DFT results

r²SCAN ΔSCF on r²SCAN+rVV10 geometries gives a C atom (bonded to 3 H and N; one of 4 alike) of intact adsorbed Hf(NEtMe)4 on pristine (001) facet of C54-type TiSi2 (coverage = 0.64/nm2) (remark: its lab check passed, but had no case like this; the thin slab distorts; the surface is metastable, as it has a lower form) a C 1s binding energy (referenced to the Fermi level, calibrated to one measured line) of 285.60 eV. RPBE//r²SCAN+rVV10 gives the reaction H2O(g) + C2H5* → OH* + C2H6(g) (exchange with a surface group; the molecule's H atom bonds to the surface group's C atom, and the rest of the molecule stays on the surface) at a surface Al atom on AlN(0001) that is otherwise H-covered (H on three top atoms in four, a neighbouring Al bears H, 1.00 nm² cell) (remark: not checked against measurements; the surface rearranged as it relaxed) an intrinsic activation energy (adsorbed state to transition state) of 0.97 eV, a transition-state energy relative to the separated reactants of -0.46 eV and an activation barrier for the reverse reaction, starting from the adsorbed products of 1.35 eV. RPBE on rescaled PBEsol geometries predicts that H atom adsorption on the (110) surface of tungsten (Im-3m) (unreconstructed vicinal (5 4 -1) surface, steps along [1-11], terrace width 11.6 Å, one H atom per 8.2 Å of step length) (remark: the same calculation in r2SCAN+rVV10 missed its lab check) has a terrace-to-step segregation energy (lowest-energy site on each, positive for enrichment at steps) of 0.26 eV, a change in step formation energy per unit length when H moves from a terrace site to a step site of -31 meV/Å, a base-10 logarithm of the occupation of the most favourable step site relative to the most favourable terrace site (dilute Boltzmann approximation, 25 °C) of 4.4, a base-10 logarithm of the occupation of the most favourable step site relative to the most favourable terrace site (dilute Boltzmann approximation, 200 °C) of 2.8 and a base-10 logarithm of the occupation of the most favourable step site relative to the most favourable terrace site (dilute Boltzmann approximation, 400 °C) of 1.9. ωB97M-V/SMD//B3LYP-D4 gives the third transition state in the aqueous cleavage of the Si-H bond of Si(SiH3)F2-H (a cluster model of silicon) by NH2O⁻ (3 further explicit waters, etchant at 1 mol/L, associative path; at this point: Si-H breaks and H transfer) a Wiberg index of the scissile Si–H bond to the leaving group of 0.34, an IAO atomic charge at the Si centre of 1.47 e and an IAO-derived partial atomic charge on the H being displaced of -0.24 e. DD-PBE0 on HSE06 geometries gives C_B–C_N in cubic boron nitride (charge +1, spin 1/2, about Cs symmetry, nucleus: N with 4 B at 1.53 to 1.58 Å, 2.65 Å from the atom with the most spin) a ¹⁴N isotropic hyperfine coupling constant of 1.30 MHz, a nitrogen-14 anisotropic hyperfine parameter (A∥ − a)/2 of 2.16 MHz, a C_Q(¹⁴N) of 0.40 MHz and a Voronoi spin population of the atom of 0.031 electrons. r²SCAN on HSE06 geometries gives N_O–Sn_Hf in monoclinic hafnia (charge 0, spin 1/2, on the O site with 3 Hf at a mean 2.08 Å, about C1 symmetry, nucleus: O with 4 Hf at 2.14 to 2.25 Å, 3.0 Å from the atom with the most spin) (remark: this charge is never the stable one; in a test radical the isotropic part was over 25% off the all-electron value) an isotropic ¹⁷O HFCC of -5.11 MHz and an electron–nuclear dipolar coupling constant T for ¹⁷O (A∥ = A_iso + 2T) of -2.49 MHz. PBEsol at r²SCAN's lattice predicts that Mg on Si's site next to P on C's site in 4H-SiC (P63mc) (4H polytype, charge +1, nearly C3v symmetry, local vibrational mode: the 3rd highest of 3, mostly of atoms other than the defect's Mg, 2-fold degenerate, in a phonon gap) (remark: its lab check passed, but had no case like this; the ground state's spin is unsure) has a vibrational wavenumber in the harmonic approximation using a cell with 96 sites and a single k point of 646 1/cm. harmonic transition-state theory on RPBE//rev-vdW-DF2 gives the surface reaction Si3H8_ad → SiH3SiHSiH3_ad + H_ad on Si-terminated WSi2(112) (tetragonal phase) in the presence of 14.5 coadsorbed F per nm² (periodic surface cell of 1.24 square nanometres) (remark: the surface itself rearranges; the layer rearranges into a lower form than its reference; the layer has a lower arrangement that the search missed; counts from the reactant's rearranged layer; the top may be too high, as its layer is in a higher form than the reactant's; may include a further rebuilding of the surface; the reactant is unbound in this method, so this means little) a 200 °C forward rate constant, log10(k/s⁻¹) of -3.4, a 300 °C forward rate constant, log10(k/s⁻¹) of -0.8 and a 400 °C forward rate constant, log10(k/s⁻¹) of 1.1.